We ran DD-PBE0 on HSE06 geometries on C on O's site next to La on Hf's site in HfO2 (Pca21) (charge 0, spin 1/2, on the O site with 4 Hf at a mean 2.18 Å, about C1 symmetry, nucleus: O with 3 Hf at 2.01 to 2.22 Å, 2.81 Å from the atom with the most spin) (remark: the electron may be partly the host's own) and found that its Fermi contact hyperfine coupling a$_{iso}$ of ¹⁷O is -7.58 MHz, its axial component of the ¹⁷O hyperfine tensor, (A∥ − A$_{iso}$)/2 is -3.83 MHz, its e²qQ/h for ¹⁷O is 1.85 MHz and its atomic spin population (Voronoi partitioning) is 0.028 electrons. When the Cu–Mg complex (Cu$_{i}$–Mg$_{Al}$) in alpha-Al$_{2}$O$_{3}$ (charge -1, spin 1/2, about C3 symmetry, nucleus: O with 3 Al at 1.79 to 1.85 Å and 1 Mg at 2.20 Å, 1.79 Å from the atom with the most spin, mean of 3 alike) is calculated with HSE06 (remark: this charge is never the stable one), the Fermi contact hyperfine coupling a$_{iso}$ of ¹⁷O is -30.9 MHz, the axial component of the ¹⁷O hyperfine tensor, (A∥ − A$_{iso}$)/2 is -2.68 MHz, the e²qQ/h for ¹⁷O is 2.84 MHz, the asymmetry parameter η is 0.63, the atomic spin population (Voronoi partitioning) is 0.018 electrons and the site-projected net spin of s character (PAW sphere) is 0.003 electrons. When Au incorporated on the Zr sublattice (AuZr) in m-ZrO$_{2}$ (charge -2, spin 1/2, about C1 symmetry, nucleus: O with 2 Zr at 2.00 to 2.09 Å and 1 Au at 2.08 Å, 2.08 Å from the atom with the most spin) is calculated with PBEsol on HSE06 geometries, the Fermi contact hyperfine coupling a$_{iso}$ of ¹⁷O is -60.2 MHz, the axial component of the ¹⁷O hyperfine tensor, (A∥ − A$_{iso}$)/2 is -17.3 MHz, the e²qQ/h for ¹⁷O is -3.87 MHz and the atomic spin population (Voronoi partitioning) is 0.114 electrons.